Computed values

Task: estimate the HSE06 on r2SCAN geometries result for an O atom (bonded to 1 In and 2 Zn; 2.99 Å from the defect) at an O vacancy holding one H (charge +1; as H on metal; the missing O was bonded to 2 Ga and 2 Zn; nearest metals Zn at 1.7 Å, Ga at 1.7 Å, Ga at 2.3 Å, Zn at 2.6 Å and Zn at 3.6 Å) in InGaZnO4 with an amorphous structure (remark: such values missed their lab check; a learned potential made the glass).
Answer: ¹⁷O QCC (C_Q) 4.88 MHz